(110) surface of germanium with every outermost atom terminated by a single hydrogen atom, etch step (*Ge)(*GeH)2GeF + HF(g) + HF(g) → (*Ge)(*GeH)GeF2 + *GeH2 + HF(g) (HF breaking the Ge-Ge chain bond, with a second HF as the proton's relay), 1.36 nm² cell / transition-state theory on HSE06-D3(BJ)//r2SCAN+rVV10 with a ωB97M-V cluster correction (remark: r2SCAN+rVV10 missed its lab check on barriers) / log10 of the rate constant of crossing the barrier in s⁻¹ (from the adsorbed state, 25 °C): -28.9 / log10 of the rate constant of crossing the barrier in s⁻¹ (from the adsorbed state, 250 °C): -11.2 / log10 of the rate constant of crossing the barrier in s⁻¹ (from the adsorbed state, 600 °C): -1.8
amorphous InGaZnO_x (In/Ga/Zn molar ratio 2/1/1), O atom (bonded to 1 In, 1 Ga and 2 Zn; 2.81 Å from the defect) at an O vacancy holding one H (charge -1; as H on metal; the missing O was bonded to 1 Ga and 2 Zn; nearest metals Zn at 1.6 Å, Ga at 1.6 Å, Zn at 2.2 Å, Zn at 2.6 Å and In at 3.3 Å) / HSE06 on r2SCAN geometries (remark: such values missed their lab check; a learned potential made the glass; the structure isn't a minimum in HSE06; it may ionize in a larger cell; metals trap two of the electrons, and in HSE06 such forms are almost never as stable as charge +1) / quadrupole coupling C_Q of ¹⁷O: 4.00 MHz
O interstitial solute at the 77° (9 5̄ 4̄ 3̄)/(3̄ 8 5̄ 7̄) asymmetric GB in hcp-Ru, site ranked 110 of 116 from the most stable by a learned potential, 1.09 solute atoms per nm² / PBEsol (remark: not checked against measurements) / segregation energy from its most stable site in bulk Ru (negative if bound): -0.07 eV
Si(111), with one H on each top Si atom, surface Si atom (bonded to 2 Si, and to 2 O of the adsorbate; 0.7 Å above the adsorbate-free surface's top heavy atom) beside reacted H2O2 (split into 2 × OH (on Si)), coverage 0.87 per nm² / r2SCAN+rVV10 (remark: other products may be lower) / bond length Si-Si: 2.38 Å / shortest bond length Si-O (to the adsorbate): 1.65 Å / longest bond length Si-O (to the adsorbate): 1.66 Å